ScIn2GaN4 (P3m1), neutral indium vacancy (site 1 of 2), 32-atom cell, from the pure elements by MACE-MPA-0 (machine-learned potential) → E_f 4.4 eV
wurtzite InAs (P63mc), (10-10) surface, 14.9 Å film by PET-OMAD-S (machine-learned potential) → γ_surf 0.5 J/m2; vs experiment: InAs (F-43m): surface energy 0.43 J/m² (single crystal, (110) face, indentation)
Ta5Si3 (Fmmm), neutral silicon vacancy (9-fold site), 32-atom cell by GGA-PBE → DOS within ~0.4 eV of EF 0.359 states/eV per atom
BiSbTe3 (P21/m), 2D sheet, 2 layers by r2SCAN+D3(BJ) → calculated VBM–CBM gap 0.6 eV
Nb2O5(010) surface (Pmmn), 6.4 Å film by GGA-PBEsol → electron affinity χ 4.0 eV; vs experiment: Nb2O5 (phase not stated): electron affinity 4.33 eV
WMo(010) surface (Cmmm), 8.9 Å film by AM05 → work function φ 4.7 eV
alpha-SnO, 2D sheet, 3 layers by LDA → calculated minimum direct band gap 1.846 eV; vs experiment: bulk SnO (P4/nmm): smallest direct gap 2.27 eV
KO3Cl(100) surface (Pnma), 20.7 Å film by HSE06@PBE → ionization potential 7.6 eV